Simulation summary

[HSE06 + spin-orbit coupling] trigonal La3Ga3Al2SnO14 (space group P321), mobile electrons: thermoelectric power at 600 K and a carrier density of 1e+18 cm⁻³ = -476 uV/K, thermoelectric power at 600 K and a carrier density of 1e+19 cm⁻³ = -282 uV/K, thermoelectric power at 600 K and a carrier density of 1e+20 cm⁻³ = -114 uV/K
[HSE06 + spin-orbit coupling] tetragonal Zr3Pt4Sb4 (space group I-42m), mobile electrons: thermoelectric power at 600 K and a carrier density of 1e+18 cm⁻³ = -596 uV/K, thermoelectric power at 600 K and a carrier density of 1e+19 cm⁻³ = -401 uV/K, thermoelectric power at 600 K and a carrier density of 1e+20 cm⁻³ = -229 uV/K, thermoelectric power at 600 K and a carrier density of 1e+21 cm⁻³ = -107 uV/K
[r²SCAN + spin-orbit coupling] normal spinel Mg2SnO4 (space group Fd-3m), hole carriers: thermoelectric power at 600 K and a carrier density of 1e+18 cm⁻³ = 823 uV/K, thermoelectric power at 600 K and a carrier density of 1e+19 cm⁻³ = 625 uV/K, thermoelectric power at 600 K and a carrier density of 1e+20 cm⁻³ = 427 uV/K, thermoelectric power at 600 K and a carrier density of 1e+21 cm⁻³ = 232 uV/K
[HSE06 + spin-orbit coupling] monoclinic K3Na2LiTeO6 (space group Cc), mobile electrons: thermoelectric power at 600 K and a carrier density of 1e+18 cm⁻³ = -482 uV/K, thermoelectric power at 600 K and a carrier density of 1e+19 cm⁻³ = -286 uV/K, thermoelectric power at 600 K and a carrier density of 1e+20 cm⁻³ = -116 uV/K
[r²SCAN + spin-orbit coupling] tetragonal HgAu2F8 (space group P4/mcc), hole carriers: thermoelectric power at 600 K and a carrier density of 1e+18 cm⁻³ = 815 uV/K, thermoelectric power at 600 K and a carrier density of 1e+19 cm⁻³ = 616 uV/K, thermoelectric power at 600 K and a carrier density of 1e+20 cm⁻³ = 419 uV/K, thermoelectric power at 600 K and a carrier density of 1e+21 cm⁻³ = 226 uV/K
[HSE06 + spin-orbit coupling] rhombohedral Tl2PbMo2O8 (space group R-3m), mobile electrons: thermoelectric power at 600 K and a carrier density of 1e+18 cm⁻³ = -673 uV/K, thermoelectric power at 600 K and a carrier density of 1e+19 cm⁻³ = -475 uV/K, thermoelectric power at 600 K and a carrier density of 1e+20 cm⁻³ = -277 uV/K, thermoelectric power at 600 K and a carrier density of 1e+21 cm⁻³ = -90 uV/K
[r²SCAN + spin-orbit coupling] Mg2GeO4 (space group Fd-3m), electrons: thermoelectric power at 600 K and a carrier density of 1e+18 cm⁻³ = -450 uV/K, thermoelectric power at 600 K and a carrier density of 1e+19 cm⁻³ = -256 uV/K, thermoelectric power at 600 K and a carrier density of 1e+20 cm⁻³ = -95 uV/K
[HSE06 + spin-orbit coupling] half-Heusler YNiSb, hole carriers: thermoelectric power at 600 K and a carrier density of 1e+18 cm⁻³ = 151 uV/K, thermoelectric power at 600 K and a carrier density of 1e+19 cm⁻³ = 287 uV/K, thermoelectric power at 600 K and a carrier density of 1e+20 cm⁻³ = 141 uV/K, thermoelectric power at 600 K and a carrier density of 1e+21 cm⁻³ = 50 uV/K
[HSE06 + spin-orbit coupling] monoclinic Cu2Ga2TeSe3 (space group C2), mobile electrons: thermoelectric power at 600 K and a carrier density of 1e+18 cm⁻³ = -312 uV/K, thermoelectric power at 600 K and a carrier density of 1e+19 cm⁻³ = -139 uV/K, thermoelectric power at 600 K and a carrier density of 1e+20 cm⁻³ = -54 uV/K
[HSE06 + spin-orbit coupling] tetragonal AgIn3Sb2Te2 (space group P-4m2), mobile electrons: thermoelectric power at 600 K and a carrier density of 1e+18 cm⁻³ = -185 uV/K, thermoelectric power at 600 K and a carrier density of 1e+19 cm⁻³ = -85 uV/K
[r²SCAN + spin-orbit coupling] Cu2HgSiSeS3 (space group Cm), electrons (remark: The undoped crystal's own electrons and holes change the coefficient by 10 μV/K or more up to 10¹⁹ per cm³ at 900 K, and the second set's often at heavier doping and lower temperature too. Those values hang on the gap, and on giving electrons and holes the same relaxation time. r2SCAN usually makes a gap too narrow. HSE06 gives these bands a gap of 1.39 eV): thermoelectric power at 600 K and a carrier density of 1e+18 cm⁻³ = -364 uV/K, thermoelectric power at 600 K and a carrier density of 1e+19 cm⁻³ = -191 uV/K, thermoelectric power at 600 K and a carrier density of 1e+20 cm⁻³ = -102 uV/K
[r²SCAN + spin-orbit coupling] ScO2 (space group C2/m), electrons: thermoelectric power at 600 K and a carrier density of 1e+18 cm⁻³ = -766 uV/K, thermoelectric power at 600 K and a carrier density of 1e+19 cm⁻³ = -568 uV/K, thermoelectric power at 600 K and a carrier density of 1e+20 cm⁻³ = -370 uV/K, thermoelectric power at 600 K and a carrier density of 1e+21 cm⁻³ = -178 uV/K
[HSE06 + spin-orbit coupling] CaRhF5 (space group C2/c), holes (remark: The holes are so heavy that they may hop rather than move in bands, which the calculation assumes): thermoelectric power at 600 K and a carrier density of 1e+18 cm⁻³ = 812 uV/K, thermoelectric power at 600 K and a carrier density of 1e+19 cm⁻³ = 613 uV/K, thermoelectric power at 600 K and a carrier density of 1e+20 cm⁻³ = 415 uV/K, thermoelectric power at 600 K and a carrier density of 1e+21 cm⁻³ = 214 uV/K
[HSE06 + spin-orbit coupling] LaSiP3 (space group P21/c), holes: thermoelectric power at 600 K and a carrier density of 1e+18 cm⁻³ = 702 uV/K, thermoelectric power at 600 K and a carrier density of 1e+19 cm⁻³ = 504 uV/K, thermoelectric power at 600 K and a carrier density of 1e+20 cm⁻³ = 306 uV/K, thermoelectric power at 600 K and a carrier density of 1e+21 cm⁻³ = 110 uV/K
[r²SCAN + spin-orbit coupling] ZnIn4P4S (space group R3m), electrons: thermoelectric power at 600 K and a carrier density of 1e+18 cm⁻³ = -305 uV/K, thermoelectric power at 600 K and a carrier density of 1e+19 cm⁻³ = -134 uV/K, thermoelectric power at 600 K and a carrier density of 1e+20 cm⁻³ = -45 uV/K
[HSE06 + spin-orbit coupling] BeAlB (space group F-43m), holes: thermoelectric power at 600 K and a carrier density of 1e+18 cm⁻³ = 36 uV/K, thermoelectric power at 600 K and a carrier density of 1e+19 cm⁻³ = 221 uV/K, thermoelectric power at 600 K and a carrier density of 1e+20 cm⁻³ = 211 uV/K, thermoelectric power at 600 K and a carrier density of 1e+21 cm⁻³ = 64 uV/K